DFT results

At the r2SCAN on HSE06 geometries level, a complex of substitutional F on the O site and substitutional P on the Si site in zircon-type ZrSiO₄ (charge -1, spin 1/2, about C1 symmetry, nucleus: P with 3 O at 1.62 to 1.65 Å, part of the defect, 3.06 Å from the atom with the most spin) (remark: this charge is never the stable one; the isotropic part lacks core polarization) shows an isotropic hfcc a(³¹P) of 274 MHz and a ³¹P dipolar HFC A_dip (A∥ = A_iso + 2A_dip) of 13.1 MHz. According to PBEsol on HSE06 geometries, a complex of substitutional Si on the Ga site and a Ga vacancy defect in zinc blende GaP [F-43m, No. 216] (charge 0, spin 1, about Cs symmetry, nucleus: P with 1 Si at 2.23 Å and 2 Ga at 2.38 Å, 3.69 Å from the atom with the most spin) (remark: rough, as it's sensitive to the k-mesh; the isotropic part lacks core polarization; in a test radical the isotropic part was over 25% off the all-electron value) has an isotropic hfcc a(³¹P) of 51.0 MHz and a ³¹P dipolar HFC A_dip (A∥ = A_iso + 2A_dip) of 11.6 MHz. At the HSE06 hybrid DFT level, Mg on In's site next to a vacancy of P in zinc-blende InP [F-43m] (charge +1, spin 1/2, about C3v symmetry, nucleus: P with 4 In at 2.55 to 2.56 Å, 6.29 Å from the atom with the most spin, mean of 3 alike) (remark: this charge is never the stable one; the isotropic part lacks core polarization) shows an isotropic hfcc a(³¹P) of 11.5 MHz and a ³¹P dipolar HFC A_dip (A∥ = A_iso + 2A_dip) of 2.71 MHz.